According to DFT-PBEsol, one La atom replacing Ru in the Ru(0001)/a-SiO2/Ru(0001) structure with 1.1 added O per nm² (distance to the outermost electrode plane 1.2 Å, interface 1, neighbours: 1 O, 9 Ru, sheet density 10.5×10¹³ cm⁻²) (remark: one site in one model; the defect moves or rebonds away from this site) has a Bader partial charge of La of 1.52 e.
At the r²SCAN+rVV10 level, a top La atom (originally bonded to 8 Cl) carrying 3 acac (the surface has 3 Cl fewer) on LaCl3(10-10) (A = 1.96 nm² per surface cell) shows a q_Bader(La) of 2.24 e, a total Bader charge of the ligands of -2.13 e, an outward relaxation of the La atom of 0.32 Å, a shortest bond distance from the La atom to the surface of 2.98 Å and a number of unbroken bonds between the La atom and the surface of 5.